DFT (r2SCAN) gives Ca2YPt7P3 (I-4m2) an average QTAIM atomic volume of Ca of 12.4 Å^3, an average QTAIM atomic volume of Y of 12.3 Å^3, an average QTAIM atomic volume of Pt of 20.8 Å^3 and an average QTAIM atomic volume of P of 15.1 Å^3.
r2SCAN+rVV10 gives CsLuCoSe3 (Cmcm) an average QTAIM atomic volume of Cs of 36.8 Å^3, an average QTAIM atomic volume of Lu of 14.2 Å^3, an average QTAIM atomic volume of Co of 13.7 Å^3 and an average QTAIM atomic volume of Se of 35.0 Å^3.
DFT (r2SCAN) gives Al3FeSi2 (Pbcn, orthorhombic) an average QTAIM atomic volume of Fe of 21.7 Å^3, an average QTAIM atomic volume of Al of 7.5 Å^3 and an average QTAIM atomic volume of Si of 20.6 Å^3.
r2SCAN+rVV10 predicts that C12H12BIN2O3 (P-1, triclinic) has an average QTAIM atomic volume of C of 10.4 Å^3, an average QTAIM atomic volume of H of 4.9 Å^3, an average QTAIM atomic volume of B of 2.0 Å^3, an average QTAIM atomic volume of O of 18.0 Å^3, an average QTAIM atomic volume of N of 15.3 Å^3 and an average QTAIM atomic volume of I of 47.8 Å^3.